First-principles data

Task: estimate the MS1 result for a neutral Si-on-Te antisite in Sc5Si2Te [Fmmm] (32-atom cell).
Answer: density of states within about 0.4 eV of the Fermi level 1.100 states/eV per atom

Q: What does r2SCAN give for a neutral Al-on-Nb antisite (15-fold site) in Nb3AlC [Cmcm] (30-atom cell)?
A: The density of states within about 0.4 eV of the Fermi level is 0.439 states/eV per atom.

Task: estimate the r2SCAN result for Hf_Au in TiAu4 [I4/m, No. 87] (4.17% Hf).
Answer: density of states within about 0.4 eV of the Fermi level 0.623 states/eV per atom

Q: What does r2SCAN give for La2Au4Ga3Si [C222]?
A: The density of states within about 0.4 eV of the Fermi level is 0.467 states/eV per atom.

Task: estimate the LDA result for V_Ni (q = 0) (5-fold site) in Y2Ni3ZnGa4 [P-4m2, No. 115] (30-atom cell).
Answer: density of states within about 0.4 eV of the Fermi level 0.624 states/eV per atom

Task: estimate the HISS result for Hf4CN2 [P1, No. 1].
Answer: density of states within about 0.4 eV of the Fermi level 0.228 states/eV per atom

Task: estimate the WC result for MoWPt2Pd2 [Pmm2, No. 25].
Answer: density of states within about 0.4 eV of the Fermi level 0.577 states/eV per atom

Task: estimate the HSE06 result for BaAu4Bi [F-43m].
Answer: density of states within about 0.4 eV of the Fermi level 0.255 states/eV per atom, shear modulus (Hill average) 23.10 GPa, Young's modulus (Hill average) 63.36 GPa, elastic constant C11 108.5 GPa, elastic constant C12 69.00 GPa and elastic constant C44 25.66 GPa

Task: estimate the HSE06 result for Hf5TaC2 [P3m1, No. 156].
Answer: density of states within about 0.4 eV of the Fermi level 0.556 states/eV per atom

Q: What does HISS give for Hg_Zn (site 2 of 2) in La4Zn3Si5 [P-6m2, No. 187] (1 in 9)?
A: The density of states within about 0.4 eV of the Fermi level is 0.360 states/eV per atom.

Q: What does HSE06 give for ZrGa2Al [I-4m2]?
A: The density of states within about 0.4 eV of the Fermi level is 0.242 states/eV per atom.

Q: What does r2SCAN give for YbVO4 [I41/amd]?
A: The density of states within about 0.4 eV of the Fermi level is 0.185 states/eV per atom, the spin polarisation near the Fermi level is -81.66 % and the largest spin moment on one atom is 0.984 μB.

Task: estimate the LDA result for Si_Al (next to 2 Al) in Y3CuAl3 [P-1, No. 2] (1 in 12).
Answer: density of states within about 0.4 eV of the Fermi level 0.832 states/eV per atom

Task: estimate the HSE06 result for Rh_Ir (q = 0) (site 1 of 2) in Y2Ir4RhB4 [Fmmm, No. 69] (33-atom cell).
Answer: density of states within about 0.4 eV of the Fermi level 0.220 states/eV per atom

Task: estimate the r2SCAN result for V_Ga (q = 0) in La3GaO [P4/mmm, No. 123] (25-atom cell).
Answer: density of states within about 0.4 eV of the Fermi level 0.860 states/eV per atom

Q: What does AM05 give for Y2P2TeSe [P-1]?
A: The density of states within about 0.4 eV of the Fermi level is 0.230 states/eV per atom.